Computed values

Compound  Case  Method  Remark  Result
H-transfer step from adsorbed BHBr to the Mo(321) surface, BHBr* → BBr* + H*  -  harmonic transition-state theory on r2SCAN+rVV10//rev-vdW-DF2  the same calculation in rev-vdW-DF2 missed its lab check on barriers; the barrier may be too low, as DFT didn't follow the whole path  base-10 logarithm of the forward reaction rate constant in s⁻¹ at 200 °C 9.7; base-10 logarithm of the forward reaction rate constant in s⁻¹ at 300 °C 10.2; base-10 logarithm of the forward reaction rate constant in s⁻¹ at 400 °C 10.6; 300 °C reverse rate constant per site at unit coverages, log10(k/s⁻¹) 2.6
bare non-crystalline InGaZnO<sub>4</sub>  C atom (bonded to 3 H and C) of intact adsorbed EtSH, adsorption density 0.86 nm⁻²  PBEsol ΔSCF on r2SCAN+rVV10 geometries  not checked against measurements; one small patch, and a learned potential made the glass; at best metastable, as a reacted form is lower  ΔE<sub>B</sub>(C 1s) relative to C bonded to 3 H and C in C2H5SH(g) -0.45 eV
SiH<sub>4</sub> on the fully Si–H terminated Si(111) surface  molecular adsorbate, areal density 0.87 nm⁻²  r2SCAN+rVV10  -  adsorbate charge state from Bader charge analysis (net charge, electron gain negative) 0.00 e; E<sub>vac</sub>(after adsorption) − E<sub>vac</sub>(before adsorption) 0.00 eV
reaction Ru(CH3CH)Cp(CO)2* → RuCp(CO)2* + CH3CH* on Ru(0001)  -  RPBE//rev-vdW-DF2  this method puts whole depositions too far uphill  ΔE<sub>r</sub> (each adsorbed species calculated separately) -1.19 eV
(001)-oriented ferroelectric PbTiO<sub>3</sub> film (P4mm) sandwiched between short-circuited rhodium-terminated RhAl(001) electrodes  17 cation layers, PbO-terminated, CsCl-type RhAl strained to match the film, abrupt interfaces, single domain  PBEsol with a finer k-mesh on r2SCAN+rVV10 geometries  the same calculation in r2SCAN+rVV10 missed its lab check; the electrode is strained by up to 7.8%; includes any change in the interface's bonding  change in the interfacial barrier E<sub>C</sub> − E<sub>F</sub> on ferroelectric switching (P away from minus toward the electrode) 0.26 eV
alpha-quartz SiO<sub>2</sub>  As-vacancy pair (AsSi–VO), total magnetic moment 1 μB for q = 0 and 0 μB for q = -1  r2SCAN  -  mass-weighted atomic displacement between the relaxed 0 and -1 charge states 4.37 amu^½ Å; maximum atomic displacement between charge states 0 and -1 0.37 Å
m-HfO<sub>2</sub>  N-N pair (NO–NO), charge +2, spin 1, on the O site with 3 Hf at a mean 2.08 Å and the O site with 3 Hf at a mean 2.08 Å, about C1 symmetry, nucleus: N with 1 N at 1.27 Å and 2 Hf at 2.22 to 2.26 Å, part of the defect and with the most spin  r2SCAN on HSE06 geometries  in a test radical the isotropic part was over 25% off the all-electron value  ¹⁴N isotropic hyperfine coupling constant 24.0 MHz; ¹⁴N dipolar HFCC A<sub>dip</sub> (A∥ = A<sub>iso</sub> + 2A_dip) -11.5 MHz
bare Cu(111)  ordered monolayer of the thiol C6H5F9S (R-SH → RS* + ½ H2, R = 1H,1H,2H,2H-perfluorohexyl), 3.04 molecules per nm², 1 per cell  optB88-vdW on rev-vdW-DF2 geometries  not checked against measurements; noisy by about 0.05 eV  work function Φ of the uncoated substrate 5.07 eV
the aqueous conversion of [Co(C2H3N4)(H2O)5]⁺ (octahedral, quartet, ligand bound by 1 ring N) to [Co(C2H4N4)(OH)(H2O)3]⁺ (square pyramidal, quartet, ligand bound by 1 ring N, protonated at ring N)  balanced by liquid water; ligand, in any protonation state: 3-amino-1,2,4-triazole  ωB97M-V/SMD//B3LYP-D4 with no outer waters  not checked against measurements  standard Gibbs free energy change at 25 °C 10.4 kJ mol⁻¹
Si–Si bond-breaking reaction of NH<sub>4</sub>⁺/F⁻ with Si(SiH<sub>3</sub>)<sub>2</sub>(OH)-SiH<sub>3</sub>, a cluster model for silicon, in water  associative mechanism, 3 additional explicit waters, preformed etchant complex at 1 mol/L  ωB97M-V/SMD//B3LYP-D4  this method missed its lab check  E<sub>elec</sub>(RC) rel. to isolated reactants -43.7 kJ mol⁻¹; electronic energy of the first transition state (Si-F bond formation) relative to the separated reactants -17.4 kJ mol⁻¹; electronic energy of intermediate 1 (adduct) referenced to the infinitely separated reactants -30.2 kJ mol⁻¹; ΔE‡_elec (separated reactants → TS2, Si–Si bond rupture) 3.8 kJ mol⁻¹; ΔE<sub>elec</sub> of INT2 (bond broken, new group on the center) vs. separated reactants 7.7 kJ mol⁻¹; electronic energy ΔE of the third TS (transfer of H) measured from the isolated reactants 17.1 kJ mol⁻¹
Ir adatom on a free-standing 1T-SnS<sub>2</sub> monolayer with a nearest-neighbour S divacancy across the layer, one vacancy in the top and one in the bottom face  -  RPBE on r2SCAN+rVV10 geometries  the same calculation in r2SCAN+rVV10 missed its lab check  binding energy at the most stable site, relative to the free atom (positive = bound) 6.01 eV; E<sub>TS</sub> − E<sub>free</sub> atom for penetration through the sheet -3.81 eV; relative energy of the deepest site (zero: adatom on pristine sheet) -1.02 eV; energy of the penetration transition state referenced to the adatom on the pristine sheet 1.18 eV
one In-for-Si substitution 1.5 Å deep in CoSi<sub>2</sub>(111) with Si termination  -  BEEF-vdW on rescaled rev-vdW-DF2 geometries  the same calculation in rev-vdW-DF2 missed its lab check on pure metals; the thin clean slab is slightly more stable with its upper planes slid; metastable, as the impurity lies lower away from the site  ΔE<sub>sub</sub> (In from InH<sub>3</sub>(g) − 3/2 H<sub>2</sub>(g), Si to Si(s)) 0.24 eV; segregation energy E<sub>seg</sub> with respect to the same type of site at a depth of 6.1 Å (negative if this site is favoured) 0.17 eV
isolated Kr⁰–Kr⁰ atom pair  lowest-energy electronic state found  scalar-relativistic r2SCAN  -  energy of the highest occupied orbital at an internuclear distance of 2.2 Å -5.78 eV; energy of the highest occupied orbital at an internuclear distance of 2.4 Å -6.82 eV; energy of the highest occupied orbital at an internuclear distance of 2.6 Å -7.61 eV; energy of the highest occupied orbital at an internuclear distance of 2.8 Å -8.18 eV; energy of the highest occupied orbital at an internuclear distance of 3 Å -8.60 eV; energy of the highest occupied orbital at an internuclear distance of 3.25 Å -8.96 eV
amorphous In-Ga-Zn oxide (In:Ga:Zn = 1:3:2)  O atom (bonded to 1 In and 2 Ga at 1.82 to 2.23 Å), defect-free, quenched sample 2  r2SCAN with semicore states  such values missed their lab check; a learned potential made the glass  nuclear quadrupole coupling constant C_Q of ¹⁷O 6.08 MHz
amorphous Al<sub>2</sub>O<sub>3</sub> with 7.2 OH per 100 Å² of surface  Hf(NO3)4 adsorbed, in-plane cell area 1.11 nm²  transition-state theory on optB88-vdW//r2SCAN+rVV10  not checked against measurements; includes a surface proton's move; one patch of a glass that a learned potential made; the slab has a lower form  E<sub>a</sub>(molecular desorption, 250 °C) in the Arrhenius rate law 2.17 eV; log10 k<sub>des</sub> (k<sub>des</sub> in s⁻¹) for desorption of the intact molecule at 150 °C -5.9; log10 k<sub>des</sub> (k<sub>des</sub> in s⁻¹) for desorption of the intact molecule at 250 °C -1.0; log10 k<sub>des</sub> (k<sub>des</sub> in s⁻¹) for desorption of the intact molecule at 350 °C 2.4; log10 k<sub>des</sub> (k<sub>des</sub> in s⁻¹) for desorption of the intact molecule at 450 °C 4.8